According to DFT-HSE06, ZnSiN2 (P3m1) (+1.5% uniaxial strain along [11-20], other dimensions held) has a calculated direct gap Eg,dir of 1.951 eV.

At the B3PW91 level, orthorhombic ZnGeN2 (Pna2_1) (+0.75% biaxial strain in the (001) plane) shows a calculated direct gap Eg,dir of 3.518 eV. Measurements on unstrained ZnGeN2 (Pna21) find a band gap of 3.4 eV (direct).